Simulation summary

Within r²SCAN, Hf$_3$Pd$_4$Sb$_4$ (#121) is found to have an effective LO phonon energy ħω_LO of 23 meV.